First-principles data

With r2SCAN+U, we obtain for VO2 (Pca21) an average Bader charge of V of 2.22 e and an average Bader charge of O of -1.11 e.

With GW (G0W0@r2SCAN), we obtain for Ga2Al4O8(O2) (Pnnm) a theoretical band gap of 7.0 eV.

Calculations on HfMn2Pt8 (C2/m) with r2SCAN yield a Fermi-level density of states g(E_F) in the presence of SOC of 0.61 per eV per atom and a cohesive energy with SOC of 5.54 eV per atom.

With r2SCAN, we obtain for Y3Sc2In3 (Immm) a scandium electric field gradient (V_zz) of -1.68 ×10²¹ V/m², a η_Q(Sc) of 0.70, an abs(C_Q) for Sc of 8.96 MHz and a maximum scandium nuclear quadrupole resonance (NQR) frequency of 1.82 MHz.

With r2SCAN+rVV10, we obtain for Ca2Sn3Bi3 (P-62m) a ħω_p (intraband, unscreened) of 3.19 eV, an unscreened plasma energy (minimum over polarisation directions) of 2.72 eV, a lowest bulk plasmon energy of 13.21 eV, a solar absorptivity of the opaque material of 42 %, a visible light transmittance of a 10 nm film of 10 % and a width of the hyperbolic frequency range of 0.00 eV.

Calculations on Sn2SbSe (P4mm) with r2SCAN+rVV10 yield a (ρλ)_max (worst transport axis) of 39.0 ×10⁻¹⁶ Ω m².

Calculations on Ca2Fe3Sb(PO4)6 (R3) with r2SCAN+U yield a Bader volume averaged over Ca sites of 13.3 Å³, a Bader volume averaged over Fe sites of 7.4 Å³, a Bader volume averaged over Sb sites of 8.7 Å³, a Bader volume averaged over P sites of 2.8 Å³ and a Bader volume averaged over O sites of 16.0 Å³.

Calculations on PuAu2Zn3 (P6/mmm) with r2SCAN yield a ħω_p (intraband, unscreened) of 4.90 eV, an unscreened plasma energy (minimum over polarisation directions) of 4.31 eV, a lowest bulk plasmon energy of 9.42 eV, a localised surface plasmon Q factor (−ε_1/ε_2) for 633 nm light of 0.65, a solar absorptivity of the opaque material of 33 % and a visible light transmittance of a 10 nm film of 32 %.

Calculations on Ti5NbGa3 (P63/mcm) with r2SCAN yield a heat of formation of -0.5 eV per atom.

Calculations on Li3TlTiS4 (P-43m) with r2SCAN+rVV10 yield an energy separation ΔE to the next valence band of 0.00 eV.

With r2SCAN, we obtain for HfRh4In3 (I4/mmm) a G-modulus of 73.6 GPa, an elastic modulus (E) of 194 GPa, a Poisson ratio (ν) of 0.32, a D_calc of 11.7 g/cm³, a modulus of hydrostatic compression of 178 GPa and a universal anisotropy index (5G_V/G_R + K_V/K_R − 6) of 0.75.

With r2SCAN, we obtain for HfCoSi3 (Cmmm) (remark: metallic, and in good metals electrons carry most of the heat) a K/μ of 1.68, a compressional wave velocity of 6.43 km s⁻¹, a transverse acoustic velocity of 3.70 km s⁻¹, an average acoustic velocity of 4.11 km s⁻¹, a θ_D of 501 K and a minimum lattice thermal conductivity κ_min of 1.3 W m-1 K-1.